Formula, Case, Theory, Remark, Segregation energy with respect to the interstitial solute in bulk Ru (negative if bound) [eV]
B at the Ru(0001)/bilayer graphene coincidence interface, "most compressed Ru lattice site, one substitutional solute per 0.82 nm² of interface, 13:16 surface-cell coincidence, 13.9° rotation between lattices, graphene strain -1% / -1%", r²SCAN+rVV10, "not checked against measurements; an idealized interface, with no sites tried inside the graphene", -0.44